When C on Al's site next to F on O's site in α-Al2O3 (R-3c) (charge +1, spin 1/2, about C1 symmetry, nucleus: Al with 6 O at 1.77 to 2.15 Å, 3.12 Å from the atom with the most spin) is calculated with PBEsol on HSE06 geometries, the ²⁷Al CQ is 7.31 MHz and the local spin population from Voronoi analysis is 0.009 electrons.

We ran DD-PBE0 on HSE06 geometries on Y on Al's site next to a vacancy of N in wurtzite AlN (P63mc) (charge +2, spin 1/2, about Cs symmetry, nucleus: Al with 4 N at 1.88 to 1.94 Å, 2.95 Å from the atom with the most spin, mean of 2 alike) and found that its ²⁷Al CQ is 3.95 MHz and its local spin population from Voronoi analysis is 0.004 electrons.